DFT results

Calculations on SiCl2I2* on the Si-terminated hexagonal MoSi2(10-11) surface with r²SCAN+rVV10//rev-vdW-DF2 (remark: the same calculation in rev-vdW-DF2 missed its lab check on binding energies) yield a harmonic free energy of adsorption at 10 Pa (200 °C) of 0.69 eV, a harmonic free energy of adsorption at 10 Pa (300 °C) of 0.96 eV and a harmonic free energy of adsorption at 10 Pa (400 °C) of 1.22 eV.
Calculations on the Mo(PF3)6/Mo(110) adsorption system with r²SCAN+rVV10//rev-vdW-DF2 (remark: the same calculation in rev-vdW-DF2 missed its lab check on binding energies) yield a harmonic free energy of adsorption at 10 Pa (200 °C) of 0.79 eV, a harmonic free energy of adsorption at 10 Pa (300 °C) of 1.08 eV and a harmonic free energy of adsorption at 10 Pa (400 °C) of 1.37 eV.
With rev-vdW-DF2, we obtain for Al(CH3CH(CH2)CH3)2(Me-amd) adsorbed on Al/Ni-terminated NiAl(110) (Me-amd: N,N'-dimethylacetamidinate) (remark: this method missed its lab check on binding energies) a harmonic free energy of adsorption at 10 Pa (200 °C) of 0.18 eV, a harmonic free energy of adsorption at 10 Pa (300 °C) of 0.52 eV and a harmonic free energy of adsorption at 10 Pa (400 °C) of 0.86 eV.
With r²SCAN+rVV10//rev-vdW-DF2, we obtain for CH3Cl adsorbed on Ni/Si-terminated NiSi(111) (remark: the same calculation in rev-vdW-DF2 missed its lab check on binding energies) a harmonic free energy of adsorption at 10 Pa (200 °C) of 0.60 eV, a harmonic free energy of adsorption at 10 Pa (300 °C) of 0.80 eV and a harmonic free energy of adsorption at 10 Pa (400 °C) of 1.00 eV.
With r²SCAN+rVV10//rev-vdW-DF2, we obtain for cyclo[C(CH2CH3)(SiCl3)CHCHCHCH] adsorbed on Si-terminated IrSi(011) (axes b < a < c) (remark: the same calculation in rev-vdW-DF2 missed its lab check on binding energies) a harmonic free energy of adsorption at 10 Pa (200 °C) of -0.66 eV, a harmonic free energy of adsorption at 10 Pa (300 °C) of -0.33 eV and a harmonic free energy of adsorption at 10 Pa (400 °C) of -0.01 eV.
With rev-vdW-DF2, we obtain for Al(CH3CH(CH2)CH3)2Cl adsorbed on Al/Ir-terminated IrAl(110) (remark: this method missed its lab check on binding energies; an adsorbate has partly split) a harmonic free energy of adsorption at 10 Pa (200 °C) of -0.85 eV, a harmonic free energy of adsorption at 10 Pa (300 °C) of -0.54 eV and a harmonic free energy of adsorption at 10 Pa (400 °C) of -0.23 eV.
Calculations on the SiH3Br/W(110) adsorption system with rev-vdW-DF2 (remark: this method missed its lab check on binding energies; some starts fell apart, so it may be short-lived) yield a harmonic free energy of adsorption at 10 Pa (200 °C) of -1.57 eV, a harmonic free energy of adsorption at 10 Pa (300 °C) of -1.31 eV and a harmonic free energy of adsorption at 10 Pa (400 °C) of -1.06 eV.
Calculations on CO adsorbed on Al/Co-terminated CoAl(110) with RPBE//rev-vdW-DF2 (remark: the same calculation in rev-vdW-DF2 missed its lab check on binding energies) yield a harmonic free energy of adsorption at 10 Pa (200 °C) of -0.73 eV, a harmonic free energy of adsorption at 10 Pa (300 °C) of -0.50 eV and a harmonic free energy of adsorption at 10 Pa (400 °C) of -0.27 eV.
Calculations on CH3CH(CH3)NCH2 on the Si-terminated (111) surface of CoSi2 with r²SCAN+rVV10//rev-vdW-DF2 (remark: the same calculation in rev-vdW-DF2 missed its lab check on binding energies) yield a harmonic free energy of adsorption at 10 Pa (200 °C) of -0.33 eV, a harmonic free energy of adsorption at 10 Pa (300 °C) of -0.04 eV and a harmonic free energy of adsorption at 10 Pa (400 °C) of 0.25 eV.
Calculations on the CH3NH2/Ni(111) adsorption system with optB88-vdW//rev-vdW-DF2 (remark: the same calculation in rev-vdW-DF2 missed its lab check on binding energies) yield a harmonic free energy of adsorption at 10 Pa (200 °C) of 0.07 eV, a harmonic free energy of adsorption at 10 Pa (300 °C) of 0.31 eV and a harmonic free energy of adsorption at 10 Pa (400 °C) of 0.56 eV.
With optB88-vdW//rev-vdW-DF2, we obtain for the CH4/Rh(111) adsorption system (remark: the same calculation in rev-vdW-DF2 missed its lab check on binding energies) a harmonic free energy of adsorption at 10 Pa (200 °C) of 0.61 eV, a harmonic free energy of adsorption at 10 Pa (300 °C) of 0.76 eV and a harmonic free energy of adsorption at 10 Pa (400 °C) of 0.91 eV.
With optB88-vdW//rev-vdW-DF2, we obtain for TiF4 adsorbed at the Al-terminated γ-TiAl(110) surface (remark: the same calculation in rev-vdW-DF2 missed its lab check on binding energies) a harmonic free energy of adsorption at 10 Pa (200 °C) of -1.29 eV, a harmonic free energy of adsorption at 10 Pa (300 °C) of -1.02 eV and a harmonic free energy of adsorption at 10 Pa (400 °C) of -0.75 eV.